formula & case & method & remark & IR band intensity per simulation cell (electric field along the surface normal) [km/mol] \\
\hline
hydroxylated (101) face of α-cristobalite SiO$_{2}$ with 4.9 OH nm⁻² present as single silanols & band of the Si-O stretch of OH bonded to Si (mixed with the bend of OH bonded to Si; motion of the slab's own bonds; 5 modes per cell) at the reacting site before the step O-SiMe3* + HfCl4 → O-HfCl3* + SiMe3Cl (earlier: SiMe3(NMe2) binds at O-H and loses NMe2 as HNMe2), in-plane cell area of 1.6 nm² & rev-vdW-DF2 & not checked against measurements & 360 \\